First-principles data

formula	symmetry	functional	static k value
rhombohedral CoIn2SnO6	R3	r2SCAN+U and HSE06	11.7